crystal, system, theory, result
gaseous Mo(EtCp)(CO)⁺, cation of: carbonyl(ethylcyclopentadienyl)molybdenum, ωB97M-V//ωB97X-D3(BJ), lowest-energy spin multiplicity 3
gaseous CBrI2⁻, anion of: bromodiiodomethyl radical, ωB97M-V//ωB97X-D3(BJ), lowest-energy spin multiplicity 1
gaseous FeCpMe(CO)2, -, ωB97M-V//PBE0-D3(BJ), spin multiplicity 2S+1 of the electronic ground state 1
gaseous Mo(MeCp)⁺, cation of: (methylcyclopentadienyl)molybdenum, ωB97M-V//ωB97X-D3(BJ), lowest-energy spin multiplicity 3